{"compound": "Si-Si bond cleavage in Si(SiH3)2(OH)-SiH3 (a cluster model of silicon) by OH⁻ in aqueous solution", "system": "1 further explicit water, etchant at 1 mol/L, associative path", "method": "ωB97M-V/SMD//B3LYP-D4", "remark": "this method missed its lab check; with so few waters the separated reactants lie too high, so the etchant seems too reactive", "Gibbs energy of the reactant complex relative to the separated reactants (25 °C) [kJ/mol]": -36.5, "Gibbs energy of the first transition state relative to the separated reactants (Si-O forms and H transfer, 25 °C) [kJ/mol]": 19.4, "Gibbs energy of the first intermediate relative to the separated reactants (adduct, 25 °C) [kJ/mol]": -18.4, "Gibbs energy of the second transition state relative to the separated reactants (Si-Si breaks, 25 °C) [kJ/mol]": -3.1, "Gibbs energy of the second intermediate relative to the separated reactants (with the bond broken and a new group on the center, 25 °C) [kJ/mol]": -27.1, "Gibbs energy of the third transition state relative to the separated reactants (H transfer, 25 °C) [kJ/mol]": -16.4}
{"compound": "aqueous cleavage of the Si-O bond of Si(OH)3-OSiH3 (a cluster model of SiO2) by water (helped by NH4⁺)", "system": "associative attack at 1 molar etchant, with 3 more water molecules included explicitly", "method": "ωB97M-V/SMD//B3LYP-D4", "remark": "this method missed its lab check", "Gibbs energy of the reactant complex relative to the separated reactants (25 °C) [kJ/mol]": 18.6, "Gibbs energy of the first intermediate relative to the separated reactants (adduct, 25 °C) [kJ/mol]": 86.5, "Gibbs energy of the second intermediate relative to the separated reactants (adduct, 25 °C) [kJ/mol]": 80.5, "Gibbs energy of the product complex relative to the separated reactants (25 °C) [kJ/mol]": 35.4}
{"compound": "aqueous cleavage of the Si-N bond of SiF-NH at a corner of the cage Si4(NH)6, whose other corners bear H (a cluster model of silicon nitride) by water", "system": "associative route in pure H₂O, 3 explicit waters in addition to the reactants", "method": "r²SCAN-D4/SMD//B3LYP-D4", "remark": "this method missed its lab check", "Gibbs energy of the reactant complex relative to the separated reactants (25 °C) [kJ/mol]": 10.4, "Gibbs energy of the first transition state relative to the separated reactants (Si-O forms and 3 H transfers, 25 °C) [kJ/mol]": 61.5, "Gibbs energy of the first intermediate relative to the separated reactants (adduct, 25 °C) [kJ/mol]": -35.2, "Gibbs energy of the second intermediate relative to the separated reactants (adduct, 25 °C) [kJ/mol]": -34.2, "Gibbs energy of the second transition state relative to the separated reactants (Si-N breaks, 25 °C) [kJ/mol]": -30.4, "Gibbs energy of the product complex relative to the separated reactants (25 °C) [kJ/mol]": -110.7}
{"compound": "aqueous cleavage of the Ga-N bond of [Ga(OH)3-NH2]⁻ (a cluster model of GaN in an alkali) by F⁻", "system": "3 additional explicit waters, etchant concentration 1 mol/L, via initial coordination of the entering group to the metal", "method": "ωB97M-V/SMD//B3LYP-D4", "remark": "this method missed its lab check; continuum solvation is poor at so high a charge; includes the metal's uptake of water; the metal may hold too few waters", "Gibbs energy of the reactant complex relative to the separated reactants (25 °C) [kJ/mol]": 8.6, "Gibbs energy of the first transition state relative to the separated reactants (Ga-F forms, 25 °C) [kJ/mol]": 47.5, "Gibbs energy of the intermediate relative to the separated reactants (with the bond whole and a new group other than water on the metal, 25 °C) [kJ/mol]": 27.8, "Gibbs energy of the second transition state relative to the separated reactants (Ga-N breaks, 25 °C) [kJ/mol]": 36.0, "Gibbs energy of the product complex relative to the separated reactants (25 °C) [kJ/mol]": 12.7}